According to r2SCAN, Zr2SiGeO8 [No. 119] has a polycrystalline shear modulus in the Voigt-Reuss-Hill approximation of 97.98 GPa, a Hill-averaged Young's modulus of 255.8 GPa, a C11 of 393.3 GPa, a C12 of 76.82 GPa, a C13 of 149.6 GPa and a C33 of 456.7 GPa.
At the MEAM (force field) level, MnCo4Ni4 [I4/mmm] shows a polycrystalline shear modulus in the Voigt-Reuss-Hill approximation of 78.99 GPa, a Hill-averaged Young's modulus of 208.8 GPa, a C11 of 318.8 GPa, a C12 of 114.4 GPa, a C13 of 154.4 GPa and a C33 of 270.8 GPa.